Calculated properties

| formula | symmetry | case | method | result |
|---|---|---|---|---|
| Ag (elemental silver) | - | (001) film, about 8 Å thick, with Co for the outermost Ag | DFT (PBEsol) | magnetization M 0.95 μB/atom |
| InAlPAs | P3m1 | (112̄0) face, 4.1 Å film | DFT (PBE) | average nearest-neighbor distance ⟨d_NN⟩ 2.413 Å; slab thickness between the outermost nuclei 2.889 Å; shortest interatomic contact 2.320 Å |